* TiAl7B4 (P-3m1): DFT (r2SCAN) volume 12.6 A^3/atom
* orthorhombic cesium yttrium zinc telluride CsYZnTe3 (Cmcm): hybrid DFT (HSE06) calculated minimum direct band gap 2.18 eV
* orthorhombic scandium nickel silicide ScNiSi2 (Cmcm): DFT (r2SCAN) solar absorptance αs (flat surface) 46 %, LSPR quality factor −ε′/ε″ (λ = 633 nm) 0.00, reflectivity at 633 nm 46 %
* cubic rubidium iridium indium hydride Rb2IrInH6 (Fm-3m): r2SCAN+rVV10 calculated bandgap 1.42 eV